Computed values

Q: What does DD-RSH-CAM give for interstitial Nb in monoclinic AlNbO4 [C2/m]?
A: The (+1/+2) defect level above the top of the valence band is 4.85 eV, the (+1/+2) defect level below the bottom of the conduction band is 1.38 eV, the (0/+1) defect level above the top of the valence band is 5.12 eV and the (0/+1) defect level below the bottom of the conduction band is 1.11 eV.